intermetallic NbW₂Mo₉ (Immm, no. 71) | AM05 (remark: doubtful: it includes the strain energy of another functional's geometry) | mixing energy relative to NbMo₃ and WMo₃ in the Immm structure -5.108 meV/atom